Calculated properties

When tetragonal ZnSr2O2IBr in I4mm, no. 107 is calculated with r2SCAN+rVV10, the electron effective mass is 0.41 m_e.
We ran DFT (r2SCAN) on monoclinic Zn2TeO5 in C2/c, no. 15 and found that its electron effective mass is 0.28 m_e.
We ran r2SCAN+rVV10 on Ag3In2GaSe6 in C2 and found that its electron effective mass is 0.09 m_e.
When trigonal BaHfAs2O8 in P-3, no. 147 is calculated with DFT (r2SCAN), the electron effective mass is 0.50 m_e.
When monoclinic ordered Mg0.5Hg0.5Se in Cm, no. 8 is calculated with r2SCAN+rVV10, the electron effective mass is 0.14 m_e.
We ran r2SCAN+rVV10 on triclinic C14H13CuN3OS in P-1, no. 2 and found that its electron effective mass is 17.00 m_e.
We ran r2SCAN+U on monoclinic MnSn3P4O16 in Pm, no. 6 and found that its electron effective mass is 0.93 m_e.
We ran DFT (r2SCAN) on monoclinic SnSr2O2Se2 in C2/m, no. 12 and found that its electron effective mass is 1.10 m_e.
When trigonal NiTlRbBr6 in P312, no. 149 is calculated with r2SCAN+U+rVV10, the electron effective mass is 0.94 m_e.
When cubic Re3Cs3S4I4 in Fm-3m, no. 225 is calculated with r2SCAN+rVV10, the electron effective mass is 2.50 m_e.
When monoclinic Ti2CrNa2S6 in C2/m, no. 12 is calculated with DFT (r2SCAN), the electron effective mass is 1.00 m_e.
We ran r2SCAN+rVV10 on C17H13N3O in P-1 and found that its electron effective mass is 8.50 m_e.
We ran r2SCAN+rVV10 on trigonal PbKCsCl6 in P312, no. 149 and found that its electron effective mass is 2.30 m_e.
We ran r2SCAN+rVV10 on LaPtI in P-3m1 and found that its electron effective mass is 3.00 m_e.
When CsLaFeZr6Cl18 in P-31c is calculated with r2SCAN+rVV10, the electron effective mass is 7.80 m_e.
When MnIBr in P21/c is calculated with r2SCAN+U+rVV10, the electron effective mass is 1.40 m_e.